Crystal & Symmetry & Case & Method & Remark & Result \\
\hline
trigonal Zn$_2$HgS$_2$Se & #156 & point defect $\mathrm{Al_{Hg}}$, 1/4 substitution & r2SCAN & - & lattice constant a 3.975 Å; lattice constant c 9.842 Å; mean distance from the doped site to its 4 nearest neighbours 2.278 Å; change in volume per atom -0.946 % \\
monoclinic Au$_4$Y & #12 & (110) face, 10.6 Å thick film & rMS-RPBEl & - & density of states within about 0.2 eV of the Fermi level 0.369 states/eV per atom \\
rhombohedral ordered Mg$_{0.4}$Zn$_{0.6}$S$_{0.6}$Te$_{0.4}$ & #160 & (11$\bar{2}$0) face, 8.2 Å thick film & HSEsol & - & electron affinity 3.16 eV \\
rhombohedral BiAgLi$_2$Cl$_6$ & #146 & point defect $\mathrm{Li_{i}}^{0}$, 30-atom cell, chemical potentials of the pure elements & LDA & doubtful: it includes the strain energy of another functional's geometry & defect formation energy -1.02 eV \\
tetragonal Cu$_3$LiCl$_4$ & #121 & - & HSE06 & - & energy of formation -0.97 eV/atom \\
tetragonal Y$_5$SiSe$_4$ & #87 & - & MS1 & - & density of states within about 0.2 eV of the Fermi level 0.398 states/eV per atom \\
NpSeO5 & - & N substituting for O (site 3 of 3) in a sheet, 10% N & HSE06 & doubtful & ionization energy 8.05 eV \\
Hf4S4SeTe3 & P3m1 & Br substituting for S (site 2 of 4), 1 in 12 & LDA & doubtful: it includes the strain energy of another functional's geometry & substitution energy 0.06 eV \\
tetragonal Al$_3$Ni$_2$Ru$_3$Ti$_2$ & #99 & (110) face, 8.5 Å thick film & r2SCAN & - & density of states within about 0.2 eV of the Fermi level 0.512 states/eV per atom \\
tetragonal Al$_2$IrTa & #123 & point defect $\mathrm{Pb_{Al}}$, 1/16 substitution & LDA & - & density of states within about 0.4 eV of the Fermi level 0.318 states/eV per atom \\
tetragonal AgMgSr & #129 & - & PBEsol & - & density of states within about 0.2 eV of the Fermi level 0.673 states/eV per atom; shear modulus (Hill average) 15.16 GPa; Young's modulus (Hill average) 39.57 GPa; elastic constant C11 53.81 GPa; elastic constant C12 23.09 GPa; elastic constant C13 26.17 GPa \\
cubic IrSr$_2$ & #225 & - & r2SCAN & - & lattice constant a 7.213 Å; density 6.505 g/cm³; mean distance to the nearest neighbour 3.123 Å; shortest distance between two atoms 3.123 Å \\
tetragonal Ni$_4$Co$_3$W & #139 & point defect $\mathrm{H_{i}}^{0}$, 32-atom cell, chemical potentials of the pure elements & PBEsol & - & defect formation energy -0.03 eV \\
trigonal V$_8$Ta$_3$Hf & #156 & point defect $\mathrm{Va_{Ta}}^{0}$ (next to 1 Hf, 3 Ta and 12 V), 36-atom cell, chemical potentials of the pure elements & r2SCAN & - & defect formation energy 5.80 eV \\
P2-type CoNaO$_2$ & - & - & HSE06 & - & computed band gap 4.07 eV \\
tetragonal SiSe$_2$ & #115 & 2D form, 2 ML & HSE06+D3 & - & mean distance to the nearest neighbour 2.293 Å; height between the outermost atoms 9.042 Å; mean spacing of the layers 6.138 Å \\